[LDA] Fe3Ir (space group P4/mmm), (001) biaxial strain, ε = +3.6%: density of states within about 0.2 eV of the Fermi level = 0.835 states/eV per atom, mean Fermi velocity = 3.093 10⁵ m/s, spin polarisation near the Fermi level = -13.75 %, largest spin moment on one atom = 2.739 μB
[optPBE-vdW] Ni2Co7 (space group Immm): density of states within about 0.2 eV of the Fermi level = 1.122 states/eV per atom, spin polarisation near the Fermi level = -73.83 %, largest spin moment on one atom = 1.652 μB
[LAK] NbO2 (space group I41/amd), -1.5% biaxial strain in the (001) plane: density of states within about 0.2 eV of the Fermi level = 0.211 states/eV per atom
[optB88-vdW] Ca2Pd3O5 (space group Cmmm), at p = 15 GPa (remark: doubtful): density of states within about 0.2 eV of the Fermi level = 0.469 states/eV per atom